{"compound": "chalcopyrite MgSnP2", "method": "HSE06+D3", "energy of formation [eV/atom]": -0.37}
{"compound": "AgPt5S8", "space_group": "F-43m", "method": "r2SCAN", "energy of formation [eV/atom]": -0.35}
{"compound": "ordered Cd0.125Zn1.875TaN3", "space_group": "P1, no. 1", "method": "r2SCANh", "energy of formation [eV/atom]": -0.69}
{"compound": "Cu2ZnSnTeSe3", "space_group": "Cm, no. 8", "method": "r2SCAN+rVV10", "energy of formation [eV/atom]": -0.39}
{"compound": "Cu2ZnSiTe2S2", "space_group": "C2, no. 5", "method": "r2SCAN", "energy of formation [eV/atom]": -0.39}
{"compound": "L12 Ni3Ge", "lab value": "formation enthalpy = -117 kJ/mol", "method": "r2SCAN", "energy of formation [eV/atom]": -0.24}
{"compound": "DyPd7Au4 intermetallic", "space_group": "P-1, no. 2", "method": "r2SCAN", "energy of formation [eV/atom]": -0.39}
{"compound": "Rh2CuSb (rhodium copper antimonide)", "space_group": "Fm-3m, no. 225", "method": "r2SCAN+rVV10", "energy of formation [eV/atom]": -0.30}